DFT results

With non-spin-polarized r2SCAN+rVV10//rev-vdW-DF2, we obtain for the reaction AlH3(N(CH3)3)* → AlH2(N(CH3)3)* + H* on IrAl(110) (remark: the same calculation in rev-vdW-DF2 missed its lab check; these minima needn't be the lowest) a ΔE‡_fwd relative to the local minimum adjoining the TS on the reactant side of 0.179 eV and an E_TS − E(local minimum just after the TS) of 0.012 eV. Calculations on the gas-phase reaction Mn(hfac)2 + H2O → Mn(OH)(hfac) + Hhfac (hfac: hexafluoroacetylacetonato) with ωB97M(2)//PBE0-D3(BJ) (remark: not checked against measurements) yield an enthalpy of reaction at 298 K of 124.7 kJ/mol. With r2SCAN meta-GGA, we obtain for an unsupported (112̄0) film with a thickness of 1.13 nm, made of MoP (No. 187) (7-atomic-layer film with current flowing along [11̄00] at 300 K) (remark: not checked against measurements; magnetic here, unlike the bulk, perhaps spuriously; functionals differ widely on its moments) a width-normalised ballistic conductance for a chemical potential shift of -0.2 eV of 5.09 G₀/nm, a width-normalised ballistic conductance for a chemical potential shift of -0.1 eV of 4.75 G₀/nm, a width-normalised ballistic conductance for a chemical potential shift of +0.1 eV of 4.54 G₀/nm and a width-normalised ballistic conductance for a chemical potential shift of +0.2 eV of 4.56 G₀/nm. Calculations on an O vacancy with added 2 F near the interface of amorphous Al2O3 on amorphous InGaZn4O7 (1.9 Å into the amorphous Al2O3 from interface 1) with HSE06 hybrid DFT (remark: one site in one model; a lower structure may be missing; not checked against measurements) yield an E_bind (>0 if bound) with respect to 2 separate F_i at 3.7 Å inside a-Al₂O₃, E_F at the a-InGaZn₄O₇ valence-band maximum of 1.87 eV, an energy gained by binding 2 separate interstitial F atoms from 3.7 Å into a-Al₂O₃ (positive if bound), E_F at the middle of the a-InGaZn₄O₇ band gap of 1.96 eV and a dissociation energy into 2 separate interstitial F atoms 3.7 Å into amorphous Al₂O₃ (positive if bound), Fermi level at the conduction band minimum of amorphous InGaZn₄O₇ of 1.96 eV.